Computed values

[DFT-r2SCAN] orthorhombic intermetallic Ta5W (#65): calculated band gap = 0.00 eV
[DFT-r2SCAN] rhombohedral K2UTe3O12 (#166): mean Bader charge (K) = 0.93 e, mean Bader charge (U) = 2.84 e, mean Bader charge (Te) = 3.33 e, mean Bader charge (O) = -1.22 e